With DFT-r2SCAN, we obtain for the 119Sn Mössbauer spectrum of orthorhombic CuSn<sub>2</sub> (Pnma) an average isomer shift relative to CaSnO<sub>3</sub> or SnO<sub>2</sub> of 2.55 mm/s.
Calculations on the 119Sn Mössbauer spectrum of monoclinic Ca<sub>2</sub>Y<sub>3</sub>Sn<sub>4</sub> (P2<sub>1</sub>/c) with DFT-r2SCAN yield an average isomer shift relative to CaSnO<sub>3</sub> or SnO<sub>2</sub> of 1.86 mm/s.
With DFT-r2SCAN, we obtain for the 119Sn Mössbauer spectrum of orthorhombic Ba<sub>2</sub>InSn<sub>3</sub> (Fmmm) an average isomer shift relative to CaSnO<sub>3</sub> or SnO<sub>2</sub> of 2.14 mm/s.
With DFT-r2SCAN, we obtain for the 119Sn Mössbauer spectrum of CdSn4(PO4)6 (R-3) an average isomer shift relative to CaSnO<sub>3</sub> or SnO<sub>2</sub> of -0.29 mm/s.
With r²SCAN+rVV10, we obtain for the 119Sn Mössbauer spectrum of trigonal CsRbSn<sub>2</sub>Sb<sub>2</sub> (P3m1) an average isomer shift relative to CaSnO<sub>3</sub> or SnO<sub>2</sub> of 2.44 mm/s.
Calculations on the 119Sn Mössbauer spectrum of monoclinic SrMg<sub>2</sub>Sn<sub>2</sub> (P2<sub>1</sub>/m) with DFT-r2SCAN yield an average isomer shift relative to CaSnO<sub>3</sub> or SnO<sub>2</sub> of 1.98 mm/s.
Calculations on the 119Sn Mössbauer spectrum of monoclinic Ca<sub>3</sub>Ir<sub>2</sub>Sn<sub>4</sub> (C2/m) with DFT-r2SCAN yield an average isomer shift relative to CaSnO<sub>3</sub> or SnO<sub>2</sub> of 1.91 mm/s.
With DFT-r2SCAN, we obtain for the 119Sn Mössbauer spectrum of tetragonal La<sub>8</sub>Sn<sub>5</sub>Bi (I-4) an average isomer shift relative to CaSnO<sub>3</sub> or SnO<sub>2</sub> of 1.91 mm/s.